Calculated properties

* bixbyite In2O3 (space group Ia-3), Mg on In's site next to Sn on In's site, charge +1, spin 1/2, on the In site with 6 O at a mean 2.18 Å and the In site with 6 O at a mean 2.19 Å, about C1 symmetry, nucleus: In with 6 O at 2.16 to 2.29 Å, 2.29 Å from the atom with the most spin: HSE (remark: the isotropic part lacks core polarization) A(¹¹⁵In) principal value (smallest in magnitude) -55.3 MHz, principal ¹¹⁵In hyperfine coupling constant of intermediate magnitude -56.7 MHz, principal ¹¹⁵In hyperfine coupling constant of largest magnitude -62.4 MHz
* InP, P vacancy neighboring the H interstitial, charge +1, spin 1/2, about Cs symmetry, nucleus: In with 4 P at 2.56 to 2.57 Å, 4.26 Å from the atom with the most spin: HSE (remark: this charge is never the stable one; the isotropic part lacks core polarization) A(¹¹⁵In) principal value (smallest in magnitude) 109 MHz, principal ¹¹⁵In hyperfine coupling constant of intermediate magnitude 111 MHz, principal ¹¹⁵In hyperfine coupling constant of largest magnitude 128 MHz